| Compound | Space group | Case | Functional | Calculated band gap [eV] | expt. |
|---|---|---|---|---|---|
| Cs2Ba3P4O14 | P212121, No. 19 | - | vdW-DF-cx | 5.07 | - |
| witherite (BaCO3) | - | - | r2SCAN0 | 7.38 | - |
| chalcopyrite CuGaSe2 | I-42d | on the r2SCAN structure | PBE0 | 1.96 | band gap 1.68 eV (chalcopyrite, 300 K) |
| BiO4I | Pca21, No. 29 | cell and ions relaxed in r2SCAN+rVV10 | TASK | 3.47 | optical gap 3.17 eV (powder, indirect, hydrothermal 72 h, 52 nm crystallites, diffuse reflectance Tauc plot) |